{"formula": "TiW7", "sg": "P2/m, #10", "case": "neutral W_Ti, 32-atom cell, Ti-rich", "xc": "r2SCAN", "remark": "doubtful: it includes the strain energy of another functional's geometry", "defect formation energy [eV]": 0.2}
{"formula": "MgO4S", "sg": "Cmcm, #63", "case": "neutral Va_O (3-fold site), 36-atom cell, from the pure elements", "xc": "LDA", "remark": "doubtful: it includes the strain energy of another functional's geometry", "defect formation energy [eV]": 4.0}